Simulation summary

monoclinic InGaAl2Sb4 (space group Cm, #8) by SCAN → volume 30.1 Å³/atom
hexagonal BiVC2 (space group P6_3mc, #186), +2.4% biaxial strain in the (0001) plane by SevenNet-0+D3(BJ) (machine-learned potential) (remark: doubtful: it relaxed to a cell whose proportions differ from the given one's by over 8%) → volume 15.0 Å³/atom
SnSe2, ultrathin sheet, on the lattice of PtSe2 by PBE → electron affinity 5.11 eV
orthorhombic Pb2ZrTiO6 (space group Amm2, #38), at 15 GPa by PBEsol → longest distance from Zr to its first shell of neighbours 2.183 Å, change in volume -9.133 %
tetragonal LaYAl2O6 (space group P4/mmm, #123) by r2SCAN → volume 10.4 Å³/atom
tetragonal Ru8N5 (space group P4/mmm, #123) by PBEsol → density 10.46 g/cm³, mean distance to the nearest neighbour 2.040 Å, lattice constant a 4.146 Å, lattice constant c 8.110 Å, mean distance from the Ru site to its first shell of neighbours 2.081 Å
monoclinic Mo3Fe3AlGe (space group Pm, #6) by PBE → shortest distance from Fe to its first shell of neighbours 2.537 Å, longest distance from Fe to its first shell of neighbours 2.842 Å
rhombohedral SrAl2TiO6 (space group R32, #155) by PBEsol → volume 10.0 Å³/atom
rhombohedral GaInAsBi (space group R3m, #160), on the lattice of GaInAsSb by PET-OMAD-S (machine-learned potential) → lowest optical phonon at the zone centre (negative if imaginary) 28.13 cm⁻¹
orthorhombic ZrNiSi2 (space group Pmc2_1, #26), +1.5% biaxial strain in the (100) plane, other dimensions held by PBEsol → density of states within about 0.2 eV of the Fermi level 0.573 states/eV per atom, energy relative to the unstrained cell 7.793 meV/atom, mean in-plane stress, positive in tension 5.537 GPa
tetragonal GeSb2Te4 (space group I-4m2, #119) by RPBE → formation energy 0.00 eV/atom [lab value: GeSb2Te4 (layered tetradymite-like, R-3m): formation enthalpy -79.14 kJ/mol (298 K, silver-saturated, extrapolated from 455-505 K, EMF of galvanic cells)]
rhombohedral CrF3 (space group R-3c, #167) by PBEsol+U → volume 11.4 Å³/atom